| formula | system | theory | remark | intrinsic-atomic-orbital (IAO) charge of Sb (ground state) [e] |
|---|---|---|---|---|
| SiO$_2$-covered Si$_3$N$_4$ | added Sb atom (bonded to 3 N at 2.00 to 2.07 Å; 6.7 Å into the amorphous Si3N4 from the interface) at a Si dangling bond (backed by three N) with Sb in place of the Si (charge +1; spin moment 1 μB; 6.7 Å into the amorphous Si3N4 from the interface) in a stack | DFT-HSE06 | one small model of the interface | 1.47 |